Simulation summary

- single Rh adatom on Si(100)-(2×1), with one NH2 and one H on each dimer, and every NH2 on the same side of the row, incl. any reaction with the surface: GGA-PBEsol (remark: the same calculation in r2SCAN+rVV10 missed its lab check; may include a change of the surface itself; an atom lies within the surface; it reacts with the surface, and a lower structure may well be missing) energy gain on adsorption of an isolated atom, E(slab) + E(free atom) − E(adatom/slab) 6.01 eV
- single Ni adatom on a free monolayer of MoS2, with one top S in 16 missing, no reaction with the surface: HSE06+D3(BJ)//r2SCAN+rVV10 (remark: the same calculation in r2SCAN+rVV10 missed its lab check) energy gain on adsorption of an isolated atom, E(slab) + E(free atom) − E(adatom/slab) 3.75 eV
- single adsorbed molybdenum atom on bare (0001)-oriented theta-TaN terminated by its tantalum plane, no reaction with the surface: RPBE (remark: the same calculation in r2SCAN+rVV10 missed its lab check) energy gain on adsorption of an isolated atom, E(slab) + E(free atom) − E(adatom/slab) 4.76 eV
- individual platinum atom adsorbed on TiN(111) with a full fluorine adlayer continuing the nitrogen sublattice, incl. any reaction with the surface: RPBE (remark: the same calculation in r2SCAN+rVV10 missed its lab check; it reacts with the surface, and a lower structure may well be missing; an idealized termination) energy gain on adsorption of an isolated atom, E(slab) + E(free atom) − E(adatom/slab) 2.40 eV
- single Ru adatom on α-cristobalite SiO2(101) with 4.9 Si-H per nm², incl. any reaction with the surface: GGA-PBEsol (remark: the same calculation in r2SCAN+rVV10 missed its lab check; it reacts with the surface, and a lower structure may well be missing) energy gain on adsorption of an isolated atom, E(slab) + E(free atom) − E(adatom/slab) 2.94 eV